Calculated properties

Within r2SCAN meta-GGA, TeSe3O9 [Cc] is found to have a C11 of 45.3 GPa, a C12 of 5.8 GPa, a C13 of 21.3 GPa, a C22 of 34.5 GPa, a C23 of 11.9 GPa and a C33 of 55.7 GPa.

Within r2SCAN meta-GGA, BaPd3P [P4/nmm] is found to have a heat of formation of -0.81 eV atom⁻¹.

orthorhombic Ca5Rh2Au2 [Cmce, orthorhombic] was studied in r2SCAN meta-GGA, where its imaginary part of the interband dielectric function at 3 eV equals 8.8 and its imaginary part of the interband dielectric function at 5 eV equals 4.0.

Within r2SCAN meta-GGA, monoclinic Au5Ga2Ge2 [C2/m, monoclinic] is found to have a minimum gold–germanium bond distance d_min of 2.54 Å and a minimum gold–gallium bond distance d_min of 2.56 Å.

Within r2SCAN meta-GGA, orthorhombic Y3O2N [Pnma, orthorhombic] is found to have a computed band-gap energy of 0.00 eV.

monoclinic NbIr [P2_1/m, monoclinic] was studied in r2SCAN meta-GGA, where its small-sphere absorption in water over the 400–700 nm range equals 8.7 μm²/μm³ and its small-sphere absorption in water over the 700–1350 nm range equals 4.3 μm²/μm³.

Within r2SCAN+rVV10, monoclinic Zr4GeTe5 [C2/m, monoclinic] is found to have a heat of formation of -1.02 eV atom⁻¹.

Within r2SCAN meta-GGA, orthorhombic Li4Br3Cl [Pmn2_1, orthorhombic] is found to have an average Bader charge of Li of 0.90 e, an average Bader charge of Br of -0.89 e and an average Bader charge of Cl of -0.92 e.

Sr2MgIn2 [C2/m] was studied in r2SCAN meta-GGA, where its C46 equals 1.7 GPa.

Within r2SCAN meta-GGA, orthorhombic ScPdGa2 [Cmcm, orthorhombic] is found to have an average Bader volume of Sc of 11.6 Å3, an average Bader volume of Pd of 21.2 Å3 and an average Bader volume of Ga of 17.1 Å3.

orthorhombic W2PdPt3 [Pmm2, orthorhombic] was studied in r2SCAN meta-GGA, where its per-atom electron population of the occupied W(5d) states equals 4.9, its mean energy of the filled tungsten 5d states measured from the Fermi level equals -3.35 eV, its per-atom electron population of the occupied Pd(4d) states equals 9.2, its mean energy of the filled palladium 4d states measured from the Fermi level equals -3.83 eV, its per-atom electron population of the occupied Pt(5d) states equals 8.8 and its mean energy of the filled platinum 5d states measured from the Fermi level equals -4.28 eV.

Within r2SCAN meta-GGA, tetragonal Zr6C2N [P4_2/mnm, tetragonal] is found to have an imaginary part of the interband dielectric function at 3 eV of 10 and an imaginary part of the interband dielectric function at 5 eV of 9.2.